Crystal	Symmetry	System	Method	Remark	Result
platinum ditelluride	-	two-dimensional structure, isotropic in-plane strain of +2%	DFT (PBEsol)	doubtful	elastic strain energy 9.685 meV/atom
trigonal Bi1 Ga3 Ge1 Te7	P3m1, No. 156	+1.5% equibiaxial strain in (0001)	r2SCAN+rVV10	-	elastic strain energy 3.374 meV/atom; mean in-plane normal stress in the tension-positive convention 1.191 GPa
aluminium arsenide	-	+2.25% (001) biaxial strain, out-of-plane dimension fixed	DFT (r2SCAN)	-	elastic strain energy 11.81 meV/atom; mean in-plane normal stress in the tension-positive convention 3.554 GPa
cubic As1 Ga1 Mo6	Pm-3, No. 200	-1% equibiaxial strain in (001)	PET-MAD-S 1.6 (machine-learned potential)	-	elastic strain energy 4.170 meV/atom; mean in-plane normal stress in the tension-positive convention -4.553 GPa
hexagonal Ca1 Pt5	P6/mmm, No. 191	+2% (11-20) biaxial strain, out-of-plane dimension fixed	PET-OMat-S (machine-learned potential)	-	elastic strain energy 17.28 meV/atom; mean in-plane normal stress in the tension-positive convention 7.104 GPa
orthorhombic Hf1 Si4 Ti3	Pmmm, No. 47	+4.5% (010) biaxial strain, out-of-plane dimension fixed	DFT (PBE)	-	elastic strain energy 58.27 meV/atom; mean in-plane normal stress in the tension-positive convention 11.91 GPa
As3N5	Imm2	+1.2% biaxial strain in the (100) plane	SevenNet-0 (machine-learned potential)	-	elastic strain energy 1.427 meV/atom; mean in-plane normal stress in the tension-positive convention 1.572 GPa
tetragonal Cl6 Cs2 Pb1 Sn1	P4/mmm, No. 123	-2% equibiaxial strain in (001)	PET-MAD-S 1.6+D3(BJ) (machine-learned potential)	-	elastic strain energy 5.851 meV/atom; mean in-plane normal stress in the tension-positive convention -1.424 GPa
Hf1 S1 Se1	-	two-dimensional structure, -0.8% uniaxial strain along the shortest lattice vector	SevenNet-0 (machine-learned potential)	-	elastic strain energy 0.432 meV/atom; in-plane uniaxial stress (+ tensile, − compressive) -0.439 N/m
monoclinic Cr1 O1 Pd1 Se1	Pm, No. 6	+3% [100] uniaxial strain, lateral dimensions fixed	PET-OMat-S (machine-learned potential)	doubtful: it relaxed to a cell whose proportions differ from the given one's by over 8%	elastic strain energy 5.146 meV/atom; σ_uniaxial (tensile > 0) 3.214 GPa
rhombohedral As1 F1 Mo1	R3m, No. 160	+0.75% uniaxial strain parallel to [1-100]	rVV10	-	elastic strain energy 0.412 meV/atom; σ_uniaxial (tensile > 0) 1.173 GPa
orthorhombic N7 Sc5 Y2	Immm, No. 71	+4.5% [010]/[001] shear strain	MACE-MPA-0 (machine-learned potential)	-	elastic strain energy 11.76 meV/atom; shearing stress 6.724 GPa
trigonal Al2 Ga1 N4 Sc1	P3m1, No. 156	+0.75% equibiaxial strain in (0001)	DFT (PBEsol)	-	elastic strain energy 1.321 meV/atom; mean in-plane normal stress in the tension-positive convention 2.530 GPa
rutile SnO2	P42/mnm	-2% uniaxial strain along [100]	MACE-MPA-0 (machine-learned potential)	-	elastic strain energy 1.919 meV/atom; σ_uniaxial (tensile > 0) -2.431 GPa
CsCl-type CsBr	Pm-3m	+1.2% biaxial strain in the (110) plane	PET-OMAD-S (machine-learned potential)	-	elastic strain energy 0.948 meV/atom; mean in-plane normal stress in the tension-positive convention 0.324 GPa
w-BN	P63mc	+2.4% biaxial strain in the (0001) plane	non-SCC DFTB (tight binding)	-	elastic strain energy 15.64 meV/atom; mean in-plane normal stress in the tension-positive convention 15.34 GPa